According to optPBE-vdW, Co2P2SeS (space group P21) has a ΔH$_{mix}$ relative to CoPS (P213) and CoPSe (P213) of 14.72 meV per atom.